Computed values

r²SCAN predicts that the dilute limit of Ta doping in TiN (titanium nitride) has a heat of solution of tantalum on the titanium sublattice of -1.21 eV, an E_sol(Ta_Ti) at the solubility limit of 0.48 eV, a Ta_Ti defect relaxation volume ΔV_rel of 2.7 Å³ and a Ta–vacancy binding energy for Ta on the Ti site of 0.22 eV.